Calculated properties

K2NiCrSe4 (Fddd, no. 70); r²SCAN + spin-orbit coupling; MCA constant 0.015 MJ/m³; E_MCA 0.0099 meV per magnetic atom